Simulation summary

1. CuHSe (space group Ama2): PET-OMAD-S (machine-learned potential) isotropic shear modulus μ (Hill approximation) 16.85 GPa, VRH Young's modulus 45.13 GPa, Poisson's ratio (Voigt–Reuss–Hill average) 0.339, v_L (polycrystal) 3.520 km/s, polycrystalline shear wave velocity 1.736 km/s, elastic-constant Debye temperature T_D 239.6 K